{"formula": "SiMe3(NMe2) adsorbed on bare RuAl(110)", "case": "adsorbed without dissociation, 1.00/nm²", "xc": "rev-vdW-DF2", "shortest bond from adsorbate N to surface Ru [Å]": 2.42}
{"formula": "NH2NH adsorbed on a (0001) ruthenium surface already carrying 2.5 acetylacetonate groups per square nanometer", "case": "1.59 nm² cell, acac: acetylacetonate", "xc": "rev-vdW-DF2", "shortest bond from adsorbate N to surface Ru [Å]": 2.10, "longest N-H bond length within the adsorbate [Å]": 1.04, "N-N bond length within the adsorbate [Å]": 1.45}